Simulation summary

| crystal | case | method | remark | r(Cl-Mo) at the TS, bond formed [angstrom] | r(S-O) at the TS, bond formed [angstrom] | sulfur-chlorine distance in the transition-state geometry, for the bond that breaks [angstrom] | minimum possible magnitude of the TS imaginary frequency [cm^-1] |
|---|---|---|---|---|---|---|---|
| bare α-MoO3(010) | ligand transfer O* + SO2Cl2 → O-SO2Cl* + Cl*, which hands Cl to a top Mo atom (originally bonded to 6 O), 1.29 nm² cell | r²SCAN+rVV10 | the slab may be too thin | 2.53 | 1.93 | 2.62 | 216 |